Simulation summary

We ran HSE06+D3(BJ) on neutral interstitial Pt in triclinic V₂Pt₃Se₅Te₅ (space group #1) (supercell of 30 atoms) and found that its density of states within about 0.4 eV of the Fermi energy is 0.198 states/eV per atom, its near-E_F spin polarization is 8.73 %, its M_tot per cell is 6.139 Bohr magnetons and its max. atomic spin moment m_s is 1.761 Bohr magnetons.
When monoclinic NiPdPt₂Sn₂ (space group #6) is calculated with DFT (r2SCAN), the density of states within about 0.4 eV of the Fermi energy is 0.371 states/eV per atom.
When orthorhombic BaCaCoNaN (space group #74) is calculated with hybrid DFT (HSE06), the density of states within about 0.4 eV of the Fermi energy is 0.438 states/eV per atom.
When tetragonal TiTa₄C₄ (space group #87) is calculated with HISS+SOC, the density of states within about 0.4 eV of the Fermi energy is 0.253 states/eV per atom.